First-principles data

Calculations on one H2 molecule in CaMgSi$_2$O$_6$ in the amorphous state (lowest-energy site in one cell, centered 2.13 Å from the nearest atom of the pristine glass, shortest contact H–O 2.17 Å) with r2SCAN on r2SCAN+rVV10 geometries (remark: not checked against measurements; a learned potential made the glass; bonds of the glass change) yield an E$_{sol}$ (vs. free gas, < 0 if bound) of 0.13 eV.
With r2SCAN+rVV10, we obtain for one H2O molecule in Nb$_2$O$_5$ in the amorphous state (lowest-energy site in one cell, centered 2.37 Å from the nearest atom of the pristine glass, shortest contact H–O 1.82 Å) (remark: not checked against measurements; a learned potential made the glass; for the intact gas, which may also react with the glass) an E$_{sol}$ (vs. free gas, < 0 if bound) of -0.93 eV and a ZPE term in the dissolution energy of 0.12 eV.
Calculations on the point defect Ni$_{Nb}$ in niobium monocarbide (NbC) (Fm$\bar{3}$m, no. 225) (element-rich limits at μ$_i$ = μ$_i$(pure element) or where a vacancy formation energy reaches zero, other compounds neglected) with optB86b-vdW on r2SCAN geometries (remark: not checked against measurements) yield a heat of solution of bulk nickel at the Nb-rich limit of 2.77 eV and a heat of solution of bulk nickel at the C-rich limit of 2.65 eV.
With DD-PBE0 on r2SCAN geometries, we obtain for Mo_i in amorphous CaMgSi$_2$O$_6$ (total charge +1, E$_F$ halfway between the band edges, sample mean over cells with the metal at each cell's lowest-energy site) (remark: not checked against measurements; a learned potential made the glass) a solution energy relative to a free molybdenum atom of -3.32 eV.
Calculations on the point defect Ag$_{Mo}$ in trimolybdenum silicide (Mo$_3$Si) (Pm$\bar{3}$n, no. 223) with optB86b-vdW on r2SCAN geometries (remark: not checked against measurements) yield a solution energy of Ag relative to bulk Ag and bulk Mo of 2.98 eV.
Calculations on He trapped at a vacancy of Ni in trinickel aluminide (Ni$_3$Al) (Pm$\bar{3}$m, no. 221) (He surrounded by 4 Al and 8 Ni, including the cost of creating the vacancy, relative to gas-phase He and pure elemental Ni) with RPBE on rescaled r2SCAN geometries (remark: not checked against measurements; run without spin, though r2SCAN would give the crystal moments) yield a heat of solution without zero-point correction of 3.51 eV and a dissolution energy with r2SCAN zero-point correction of 3.59 eV.
Calculations on Ta_i in amorphous Si$_3$N$_4$ (total charge +1, E$_F$ halfway between the band edges, sample mean over cells with the metal at each cell's lowest-energy site) with DD-PBE0 on r2SCAN geometries (remark: not checked against measurements; a learned potential made the glass; the guest binds to a flaw of the glass in some cells) yield a solution energy relative to a free tantalum atom of -6.39 eV.
With r²SCAN, we obtain for Al on B's site in NbB2 (P6/mmm) (remark: not checked against measurements; the ideal crystal is unstable in this method) a solution energy of Al relative to bulk Al and bulk B of 3.67 eV.
With optB86b-vdW on r2SCAN geometries, we obtain for the point defect La$_{Mo}$ in molybdenum (Mo) (Im$\bar{3}$m, no. 229) (remark: not checked against measurements) a heat of solution of La from bulk lanthanum of 2.75 eV.
Calculations on the point defect In$_{Ti}$ in titanium disilicide (TiSi$_2$) (Cmcm, no. 63) with PBEsol on r2SCAN geometries (remark: not checked against measurements) yield a solution energy of In relative to bulk In and bulk Ti of 5.74 eV.
With r²SCAN, we obtain for the point defect Sc$_{Os}$ in OsAl (Pm$\bar{3}$m, no. 221) (remark: not checked against measurements) a solution energy of Sc relative to bulk Sc and bulk Os of 0.11 eV.
Calculations on interstitial Pd in NbN (P-6m2) with optB86b-vdW on r2SCAN geometries (remark: not checked against measurements) yield a heat of solution of Pd from bulk palladium of 11.00 eV.